Computed values

Compound; Symmetry; Case; Theory; Remark; Result
Ir(111), with a quarter layer of O in fcc hollows (2×2); -; "surface O atom (bonded to Ir, and to Al of the adsorbate; 0.9 Å above the adsorbate-free surface's top heavy atom) beside reacted AlH3(NMe3) (split into C3H11AlN (on Ir and O) and H (on Ir)), coverage 0.98 per nm²"; r²SCAN ΔSCF on r²SCAN+rVV10 geometries; "its lab check passed, but had no case like this; other products may be lower"; O 1s binding energy (referenced to the Fermi level, calibrated to one measured line) 528.49 eV
Al(C₂H₅)₃ on NiAl(110) with mixed Al/Ni termination and an iPr-amd precoverage of 0.6 per nm²; -; 1.64 nm² cell, iPr-amd: N,N'-diisopropylacetamidinate; optB88-vdW//rev-vdW-DF2; the same calculation in rev-vdW-DF2 missed its lab check on clean surfaces; adsorption energy E_ads (negative = bound) -1.43 eV
Hf₀.₂₅Zr₀.₇₅O₂ with the monoclinic P21/c structure, Ba acceptors on 3.12% of the cation sublattice, O-site vacancies (1.56%) providing charge compensation; -; fully relaxed Zr₂₄Hf₇BaO₆₃ supercell, one special quasi-random structure; GGA-PBEsol; not checked against measurements; energy difference from the polar Pca2_1 phase, E − E(Pca2_1) -38.2 meV per formula unit
(1̄11) facet of monoclinic HfO₂ hydroxylated to 2.3 terminal and 2.3 bridging OH sites per nm²; -; "band of the bend of OH bonded to two Hf (the lower in wavenumber of 2 such; one mode per cell) at the reacting site before the step OH* + MeSO3H → O3SMe* + H2O, A_cell = 1.3 nm²"; r²SCAN+rVV10; not checked against measurements; integrated IR absorption intensity per cell, polarised along the surface normal 35 km/mol
α-cristobalite SiO₂(101) surface with 4.9 single silanol groups per nm²; -; "C atom (in C9H24N3O3Zr; bonded to 3 H and N; one of 3 alike) of the adsorbed product of the step O-Zr(NEtMe)3* + O3 → O-Zr(NEtMe)2(NMeCHMe-OOOH)* (earlier: Zr(NEtMe)4 binds at O-H and loses NEtMe as HNEtMe), surface coverage 0.61 nm⁻²"; PBEsol ΔSCF on r²SCAN+rVV10 geometries; "its lab check passed, but had no case like this; the product may have lower forms"; binding energy Eb of the carbon 1s level with respect to the vacuum level of the surface without adsorbates (calibrated to one measured line) 290.66 eV
indium zinc oxide (amorphous, 1 In per 1 Zn); -; "O atom (neighbours Zn at 1.87 Å (which has 2 O), Zn at 1.92 Å (4 O), In at 2.11 Å (6 O); 3.26 Å from the defect) at an O vacancy holding one H (charge 0; as H on metal; the missing O was bonded to 1 In and 2 Zn; nearest metals Zn at 1.8 Å, Zn at 1.9 Å, In at 2.7 Å, Zn at 3.2 Å and Zn at 3.7 Å)"; LAK on r²SCAN geometries; "not checked against measurements; a learned potential made the glass; this form is never the stable one in HSE06"; "¹⁷O isotropic hyperfine coupling constant -21.5 MHz; smallest-magnitude ¹⁷O A-tensor principal component -13.5 MHz; intermediate-magnitude principal value of the ¹⁷O hyperfine tensor -13.5 MHz; ¹⁷O HFC tensor principal value of greatest magnitude -37.5 MHz"
Si on Ga's site near the interface of Si3N4 on the polar faces of Al0.25Ga0.75N; -; 1.5 Å into the Al0.25Ga0.75N from interface 2, the N face, (000-1), of Al0.25Ga0.75N against Si3N4, at a site bonded to 4 N; TASK; "one site in one model; one charge is only metastable; the same calculation in HSE06 missed its lab check"; trap energy ET − EV for the +1/-1 transition, with respect to the Al₀.₂₅Ga₀.₇₅N valence band 3.96 eV
4H-silicon carbide; -; pair made of a fluorine-for-carbon substitution and a titanium-for-silicon substitution (FC–TiSi), most stable configuration of each charge state; HSE06; not checked against measurements; "charge-state transition level (+3/+1) referenced to the VBM 1.03 eV; pressure derivative of the (+3/+1) level position above the valence-band maximum -2 meV/GPa; pressure coefficient of the depth of the (+3/+1) charge transition level below the conduction band edge 4 meV/GPa"
bare Cu(111); -; Al atom (bonded to 3 H and N, and to 3 Cu of the surface) of intact adsorbed AlH3(NEtMe2), coverage 1.14 per nm²; PBEsol ΔSCF on r²SCAN+rVV10 geometries; "its lab check passed, but had no case like this; its calibration, in a metal, may not carry over; at best metastable, as a reacted form is lower"; Al 2p3/2 binding energy (referenced to the Fermi level, calibrated to one measured line) 73.21 eV
Si(100)-(2×1):Br with one Br per dimer Si atom; -; one impact of a neutral 50 eV Ar atom, incident at 30° from the normal, on a line that passes 1.73 Å from Br 2.1 Å above the top and 1.54 Å from Si 1.2 Å below the top, slab at 0 K, depths below the host's highest atom, negative above it; r²SCAN molecular dynamics; one trajectory, not a mean; "nearest-neighbor distance of the projectile at t = 0.8 fs 3.88 Å; nearest-neighbor distance of the projectile at t = 5 fs 3.36 Å; nearest-neighbor distance of the projectile at t = 9.2 fs 2.85 Å; nearest-neighbor distance of the projectile at t = 13.4 fs 2.37 Å; nearest-neighbor distance of the projectile at t = 17.8 fs 2.00 Å; nearest-neighbor distance of the projectile at t = 22.6 fs 1.86 Å"
amorphous InGaZnO4 (cooled at 3 K/ps); -; "O atom (bonded to 2 Ga and 1 Zn; 3.64 Å from the defect) at an O vacancy holding one H (charge +1; as H on metal; the missing O was bonded to 1 In, 1 Ga and 1 Zn; nearest metals Zn at 1.8 Å, In at 2.0 Å, Ga at 2.5 Å, Ga at 3.3 Å and In at 3.7 Å)"; LAK on r²SCAN geometries; "such values missed their lab check; a learned potential made the glass"; ¹⁷O quadrupole coupling constant (C_Q) 4.69 MHz
W at the Σ3 (111)[1-10] symmetric tilt grain boundary in bcc Mo; -; substituting for Mo 3.8 Å from the boundary plane, one solute atom per 0.69 nm²; r²SCAN; this method missed its lab check; E_seg vs. substitutional solute in bulk Mo (E_seg < 0: segregation favored) 0.03 eV
Al7BN8; Cm; Pd on B's site, an ordered alloy, with the pure elements as reservoirs; rev-vdW-DF2 with HSE06 band edges; "not converged with the cell's size; not checked against measurements"; "defect formation energy with EF halfway between the VBM and CBM 4.08 eV; energetically most favorable charge state, Fermi level halfway between VBM and CBM -1 e"
ordered Hf₀.₅Zr₀.₅O₂; Pc; pair made of an aluminum-for-zirconium substitution and a fluorine-for-oxygen substitution (AlZr–FO), polar orthorhombic phase, Hf and Zr in alternate (001) planes, charge -1, spin 1/2, on the O site with 1 Hf and 2 Zr at a mean 2.11 Å, about C1 symmetry, nucleus: Hf with 7 O at 2.06 to 2.28 Å, 3.57 Å from the atom with the most spin; HSE06; "hardly checked against measurements for such a metal; the isotropic part lacks core polarization"; "¹⁷⁷Hf HFC principal value Aii (lowest in magnitude) 8.65 MHz; intermediate-magnitude principal value of the ¹⁷⁷Hf hyperfine tensor 9.19 MHz; principal component of A(¹⁷⁷Hf) with the largest absolute value 10.1 MHz"
wurtzite Al₀.₆₇Sc₀.₃₃N(0001) capacitor with short-circuited Mo(110) electrodes; -; 8 cation planes thick, ordered alloy with zigzag chains of the rarer cation, bcc Mo strained to fit the film, abrupt single-domain model, with Hf in place of all the outermost cations at its top interface, at the top electrode; RPBE on r²SCAN+rVV10 geometries; "the same calculation in r2SCAN+rVV10 missed its lab check; includes any change in the interface's bonding"; change in electron barrier height on polarisation reversal (pointing away from the electrode minus towards it) -0.03 eV
indium gallium oxide (amorphous, 1 In per 5 Ga); -; 108 O atoms, melt-quench model no. 8, without defects; r²SCAN; "such values missed their lab check; a learned potential made the glass"; "overall mean magnitude of the ¹⁷O NMR quadrupolar coupling C_Q 4.91 MHz; site-averaged magnitude of the ¹⁷O NMR quadrupolar coupling C_Q (94 sites with 3 metal atoms in the first coordination shell) 5.20 MHz; site-averaged magnitude of the ¹⁷O NMR quadrupolar coupling C_Q (12 sites with 4 metal atoms in the first coordination shell) 2.48 MHz"
clean (100) surface of TiN; -; "C atom (in C5O5W; bonded to O and W; one of 5 alike) of the adsorbed product of the step W(CO)6 → W(CO)5* + CO*, surface coverage 0.86 nm⁻²"; r²SCAN+rVV10; "the program warned about the relaxation's electronic state; the product may have lower forms"; "length of the C–O bond 1.19 Å; length of the C–W bond 1.98 Å; vertical offset Δz from the highest non-H atom of the pre-adsorption surface 2.7 Å"
amorphous In-Ga-Zn oxide (In:Ga:Zn = 4:1:1); -; "O atom (bonded to 3 In and 1 Zn; 2.79 Å from the defect) at an O vacancy holding one H (charge -1; as H on metal; the missing O was bonded to 3 In; nearest metals In at 1.4 Å, In at 2.2 Å, In at 2.6 Å, In at 3.6 Å and Ga at 3.8 Å)"; HSE06 on r²SCAN geometries; "such values missed their lab check; a learned potential made the glass; metals trap two of the electrons, and in HSE06 such forms are almost never as stable as charge +1; includes a lasting rearrangement of the glass; the sign means little, as η is near 1"; ¹⁷O quadrupole coupling constant (C_Q) 2.98 MHz
indium gallium oxide (amorphous, 1 In per 2 Ga); -; "In atom (bonded to 5 O; 3.82 Å from the defect) at an O vacancy holding one H (charge +1; as H on metal; the missing O was bonded to 2 In and 1 Ga; nearest metals Ga at 1.7 Å, In at 2.1 Å, In at 2.3 Å, Ga at 3.4 Å and Ga at 3.5 Å)"; r²SCAN; "such values missed their lab check, which had only other elements; a learned potential made the glass"; "¹¹⁵In C_Q 150 MHz; asymmetry parameter of the nuclear quadrupole interaction 0.86"
CuAl₂ (copper dialuminide); I4/mcm; self-supporting film (orientation (101), thickness 0.75 nm), 12-atomic-layer slab, Al-terminated on both sides, unrelaxed spacing of 0.34 Å to the subsurface Cu layer, ordered F adlayer of 4.3 atoms/nm² on the top surface; r²SCAN; -; "adsorption height of F relative to the highest film atom 1.36 Å; shortest F(ads)–Al interatomic distance 1.70 Å"
diamond-cubic germanium; Fd3̄m; pair made of a substitutional aluminum impurity and a lithium interstitial (Al_Ge–Liᵢ), at the measured lattice, charge 0, C3v symmetry, local vibrational mode: the highest of 4, shared by the defect's Al and Li; r²SCAN; -; "fraction of the mode's kinetic energy localized on the defect's Al atom 0.66; fraction of the mode's kinetic energy localized on the defect's Li atom 0.24; fraction of the mode's kinetic energy on a Ge atom 2.40 Å from the defect's Al atom 0.07; vibration angle of the defect's Al atom from a ⟨111⟩ direction 0 deg"
C (carbon); Fd3̄m; pair made of a substitutional nitrogen impurity and a substitutional oxygen impurity (NC–OC), charge 0, spin 1/2, about Cs symmetry, nucleus: N with 3 C at 1.44 to 1.46 Å, part of the defect, 2.98 Å from the atom with the most spin; HSE06; -; "principal component of A(¹⁴N) with the smallest absolute value 2.76 MHz; ¹⁴N A-tensor eigenvalue of intermediate magnitude 2.79 MHz; ¹⁴N hyperfine A-tensor eigenvalue with the largest absolute value 4.08 MHz; core spin-polarisation contribution to the ¹⁴N Fermi contact term -0.19 MHz"
reaction Ni(dmap)2* → Ni(dmap)* + dmap* on Ni/Si-terminated NiSi(010) (axes b < a < c); -; dmap: 1-dimethylamino-2-propoxide; RPBE//rev-vdW-DF2; "may include a sideways shift of the top layer, which this method favours; the top lies below the separated reactants or products"; energy barrier for the surface reaction from the adsorbed initial state -0.07 eV
splitting of H from the hfac ligand of Rh(hfac)* onto rhodium(100), giving Rh(CF₃C(O)CC(CF₃)O)* + H*; -; hfac: hexafluoroacetylacetonate; harmonic transition-state theory on rev-vdW-DF2; "this method missed its lab check on barriers; a bond is so stretched that an adsorbate may be little more than its pieces; the barrier may be far too high, as the path may not begin at the reactant's lowest pose"; "base-10 logarithm of the forward reaction rate constant in s⁻¹ at 200 °C 5.9; base-10 logarithm of the forward reaction rate constant in s⁻¹ at 300 °C 7.2; base-10 logarithm of the forward reaction rate constant in s⁻¹ at 400 °C 8.1"